mTASK gives C10H4Cl2N2S [P-1] a hole mass (harmonic mean over directions) of 2.559 m_e. GGA-PBEsol predicts that Ga3Al2N4Sb [Cm] has a calculated band gap of 0.00 eV. LDA predicts that MgPt2Ni [P4/mmm] (ferromagnetic) has a density of states within about 0.4 eV of the Fermi level of 0.976 states/eV per atom and a largest spin moment on one atom of 0.000 μB. GGA-PBEsol gives NbAl8 [I4/mmm] a volume of 16.1 Å³ per atom. r²SCAN gives Sc2Ni3MnGe4 [P-4m2] (remark: doubtful) a formation energy of -0.57 eV per atom. r²SCAN predicts that BaYCrNiO5 [P4mm] has a density of states within about 0.2 eV of the Fermi level of 0.415 states/eV per atom, a spin polarisation near the Fermi level of 62.78 % and a largest spin moment on one atom of 2.631 μB. SevenNet-0 (machine-learned potential) predicts that Zr3NbFe2 [P4/mmm] has a volume of 17.9 Å³ per atom. HSE predicts that Li6WO6 [R-3] (on the lattice of Li6UO6) has a calculated band gap of 4.92 eV. r²SCAN predicts that LaCoGaSi [Cmcm] has a formation energy of -0.60 eV per atom. HSEsol gives BaLi4Bi2 [R-3m] a calculated smallest direct gap of 1.155 eV. HSE predicts that NaInO2 [R-3m] (-2.4% axial strain along [1-100] at fixed cross-section) has a calculated smallest direct gap of 3.747 eV, an energy relative to the unstrained cell of 5.902 meV/atom and a uniaxial stress, positive in tension of -6.041 GPa. Experimentally, unstrained NaInO2 (R-3m) has a band gap of 3.9 eV (powder). MACE-MPA-0 (machine-learned potential) predicts that Ba3RuO6 [C2/m] has a formation energy of -2.17 eV per atom. r²SCAN gives Cu2ZnSnS4 [Ama2] (uniaxial strain ε = +1.6% along [100]) a calculated band gap of 0.00 eV. LDA predicts that C22F14 [P21/c] has an electron effective mass of 3.43 electron masses. GGA-PBEsol gives Co2Ni2AgAl5 [P2/m] (at 2 GPa) a volume of 12.2 Å³ per atom. r²SCAN gives Co4PdCu [P-6] a bulk modulus of 198 GPa. r2SCAN+D3(BJ) predicts that XeF3 [P21/c] (remark: doubtful) has a hole mass (harmonic mean over directions) of 5.956 m_e. GGA-PBEsol gives MnPt3Ni4 [P4/mmm] (+1% equibiaxial strain in (001)) (remark: not the ground state) a density of states within about 0.2 eV of the Fermi level of 1.469 states/eV per atom, a spin polarisation near the Fermi level of -17.71 %, a largest spin moment on one atom of 3.291 μB, a magnetocrystalline anisotropy (positive for an easy axis) of 0.310 meV/atom, a magnetocrystalline anisotropy per volume (positive for an easy axis) of 3.950 MJ/m³ and an orbital moment of the most magnetic element of 0.005 μB. LDA (VWN) predicts that UPb [I41/amd] has a magnetic moment of 1.33 μB per atom. WC gives BaZnGe2O6 [R-3] (remark: without LO-TO splitting) a highest zone-center phonon of 619 cm⁻¹. PET-OMat-S (machine-learned potential) predicts that Hf2PtNiSi4 [Pm] has a bulk modulus of 152 GPa. LDA predicts that LiS [Fm-3m] (remark: doubtful: it includes the strain energy of another functional's geometry) has an energy relative to the P63/mmc structure of 380.0 meV/atom. r²SCAN predicts that CoAuCu4Sn6 [P-3m1] (at 20 GPa) has a lattice constant a of 3.919 Å, a lattice constant c of 14.78 Å, a density of 10.33 g/cm³, a mean distance to the nearest neighbour of 2.482 Å, a shortest distance from Cu to its first shell of neighbours of 2.384 Å and a longest distance from Cu to its first shell of neighbours of 2.607 Å. PET-MAD-S 1.6+D3(BJ) (machine-learned potential) gives SnH2F2 [C2/c] (remark: doubtful: it relaxed to a cell whose proportions differ from the given one's by over 8%) a formation energy of -1.24 eV per atom.